Crystal & Symmetry & Method & Remark & Result & measured \\
\hline
SnSiO4 & Cmmm & rigid-ion Morse (force field) & - & shear modulus (VRH average) 118.2 GPa; Young's modulus (Voigt–Reuss–Hill average) 307.8 GPa & - \\
Ga4As3Sb & Amm2 & GFN1-xTB (tight binding) & - & shear modulus (VRH average) 26.30 GPa; Young's modulus (Voigt–Reuss–Hill average) 68.21 GPa; ν_VRH 0.297; estimated Vickers hardness (empirical correlation) 3.972 GPa; isotropic aggregate VP 4.213 km s⁻¹; transverse acoustic velocity vT in polycrystalline form 2.266 km s⁻¹ & - \\
MoWSi4 & P2 & PET-OMat-S (machine-learned potential) & - & shear modulus (VRH average) 130.3 GPa; Young's modulus (Voigt–Reuss–Hill average) 322.6 GPa; ν_VRH 0.238; isotropic aggregate VP 6.884 km s⁻¹; transverse acoustic velocity vT in polycrystalline form 4.037 km s⁻¹; θD^el 558.6 K & - \\
PdBaO2 & P4/mmm & MACE-MPA-0 (machine-learned potential) & - & shear modulus (VRH average) 41.34 GPa; Young's modulus (Voigt–Reuss–Hill average) 106.6 GPa; highest Gamma-point phonon wavenumber of the calculated cell 461.8 1/cm; ν_VRH 0.289; isotropic aggregate VP 4.515 km s⁻¹; transverse acoustic velocity vT in polycrystalline form 2.458 km s⁻¹ & - \\
C & Fd-3m & DFT (PBE) & - & shear modulus (VRH average) 518.7 GPa; Young's modulus (Voigt–Reuss–Hill average) 1114 GPa; C11 1053 GPa; C12 127.1 GPa; C44 559.6 GPa & shear modulus = 534 GPa (diamond, natural diamond), Young's modulus = 1000 GPa (diamond), C11 = 1079 GPa (diamond, single crystal, 298 K, adiabatic), C12 = 125 GPa (diamond, single crystal, 298 K, adiabatic), C44 = 578 GPa (diamond, single crystal, 298 K) \\
InScYN3 & I4mm & MACE-MPA-0 (machine-learned potential) & - & shear modulus (VRH average) 94.12 GPa; Young's modulus (Voigt–Reuss–Hill average) 232.3 GPa; C11 330.8 GPa; C12 68.32 GPa; C13 101.5 GPa; C33 162.9 GPa & - \\
In3P2As & I-4m2 & GFN1-xTB (tight binding) & - & shear modulus (VRH average) 20.87 GPa; Young's modulus (Voigt–Reuss–Hill average) 56.32 GPa; C11 95.57 GPa; C12 38.89 GPa; C13 52.61 GPa; C33 81.65 GPa & - \\
Na2TeO4 & Fddd & SevenNet-l3i5 (machine-learned potential) & - & shear modulus (VRH average) 12.82 GPa; Young's modulus (Voigt–Reuss–Hill average) 33.46 GPa; ν_VRH 0.305; isotropic aggregate VP 3.619 km s⁻¹; transverse acoustic velocity vT in polycrystalline form 1.918 km s⁻¹; θD^el 252.4 K & - \\
Al2In3P5 & Imm2 & MACE-MPA-0 (machine-learned potential) & - & shear modulus (VRH average) 36.56 GPa; Young's modulus (Voigt–Reuss–Hill average) 95.64 GPa; ν_VRH 0.308; estimated Vickers hardness (empirical correlation) 5.520 GPa; isotropic aggregate VP 5.878 km s⁻¹; transverse acoustic velocity vT in polycrystalline form 3.096 km s⁻¹ & - \\
FeRe2CSn & P4/mmm & MACE-MPA-0 (machine-learned potential) & not the ground state & shear modulus (VRH average) 88.22 GPa; Young's modulus (Voigt–Reuss–Hill average) 242.2 GPa; C11 541.5 GPa; C12 221.4 GPa; C13 243.7 GPa; C33 388.1 GPa & - \\
CdSnCs2Cl6 & P4/mmm & DFT (LDA) & doubtful & shear modulus (VRH average) 14.05 GPa; Young's modulus (Voigt–Reuss–Hill average) 37.05 GPa; C11 72.19 GPa; C12 13.75 GPa; C13 15.41 GPa; C33 72.89 GPa & - \\
SnCsBrI2 perovskite & P4/mmm & PET-MAD-S 1.6 (machine-learned potential) & - & shear modulus (VRH average) 8.55 GPa; Young's modulus (Voigt–Reuss–Hill average) 22.01 GPa; C11 39.28 GPa; C12 4.02 GPa; C13 6.85 GPa; C33 41.76 GPa & - \\